Computed values

## monoclinic Ge3Sb2S3Te3 in Cm, (100) in-plane biaxial strain of -1.5%
SevenNet-l3i5 (machine-learned potential) results
energy relative to the unstrained cell: 2.172 meV/atom
mean in-plane stress, positive in tension: -0.822 GPa

## orthorhombic InGa2P2As in Imm2, +1.2% strain applied along the [100] axis
DFT (PBEsol) results
energy relative to the unstrained cell: 1.026 meV/atom
uniaxial stress, positive in tension: 1.271 GPa

## InGaN2 in P3m1, -1% biaxial strain in the (10-10) plane
optB88-vdW results
energy relative to the unstrained cell: 2.425 meV/atom
mean in-plane stress, positive in tension: -2.650 GPa

## trigonal ordered MnS0.5Se0.5 in P3m1, (10-10) in-plane biaxial strain of +1.6%
PET-OMat-S (machine-learned potential) results
remark: not the ground state
energy relative to the unstrained cell: 3.048 meV/atom
mean in-plane stress, positive in tension: 1.244 GPa

## tetragonal ordered Ge0.2Si0.8C in I-4m2, uniaxial strain ∥ [110]: +2.4%, transverse dimensions constant
GFN1-xTB (tight binding) results
energy relative to the unstrained cell: 6.432 meV/atom
uniaxial stress, positive in tension: 7.423 GPa

## tetragonal Ba2TiSnO6 in P4/mmm, (100) in-plane biaxial strain of -0.8%
rigid-ion Morse (force field) results
energy relative to the unstrained cell: 1.445 meV/atom
mean in-plane stress, positive in tension: -2.185 GPa

## orthorhombic ordered Mg0.5Zn0.5O in Ima2, +1.5% strain applied along the [010] axis
rigid-ion Morse (force field) results
energy relative to the unstrained cell: 0.671 meV/atom
uniaxial stress, positive in tension: 1.192 GPa

## cubic TiNbCo4 in F-43m, (110) in-plane biaxial strain of -3%
PET-MAD-S 1.6 (machine-learned potential) results
energy relative to the unstrained cell: 28.18 meV/atom
mean in-plane stress, positive in tension: -13.24 GPa

## monoclinic MnFe2Pd3Ni6 in Pm, +1.5% strain applied along the [001] axis
MACE-MPA-0 (machine-learned potential) results
energy relative to the unstrained cell: 1.628 meV/atom
uniaxial stress, positive in tension: 2.744 GPa

## aluminium antimonide, (001) in-plane biaxial strain of -3.6%
r2SCAN meta-GGA results
energy relative to the unstrained cell: 22.74 meV/atom
mean in-plane stress, positive in tension: -3.570 GPa

## titanium mononitride, (001) in-plane biaxial strain of +1.5%
GFN1-xTB (tight binding) results
energy relative to the unstrained cell: 5.366 meV/atom
mean in-plane stress, positive in tension: 5.386 GPa

## cubic perovskite strontium cobaltate, under biaxial strain of -3% in the (001) plane, other dimensions fixed
MACE-MPA-0 (machine-learned potential) results
energy relative to the unstrained cell: 16.05 meV/atom
mean in-plane stress, positive in tension: -7.926 GPa

## rhombohedral Zn3InGaO6 in R3m, uniaxial strain ∥ [0001]: +3%, transverse dimensions constant
DFT (PBE) results
energy relative to the unstrained cell: 7.310 meV/atom
uniaxial stress, positive in tension: 6.520 GPa

## HfO2 in Pca21, -1% uniaxial strain along [100]
PET-OMAD-S (machine-learned potential) results
energy relative to the unstrained cell: 1.137 meV/atom
uniaxial stress, positive in tension: -3.395 GPa

## zinc-blende Si0.5Ge0.5 in F-43m, under biaxial strain of +1.6% in the (001) plane, other dimensions fixed
DFT (PBEsol) results
energy relative to the unstrained cell: 6.004 meV/atom
mean in-plane stress, positive in tension: 2.837 GPa

## orthorhombic Cd3F2Br2Cl2 in Fmmm, -0.5% strain applied along the [001] axis
CHGNet 0.3.0 (machine-learned potential) results
energy relative to the unstrained cell: 0.107 meV/atom
uniaxial stress, positive in tension: -0.204 GPa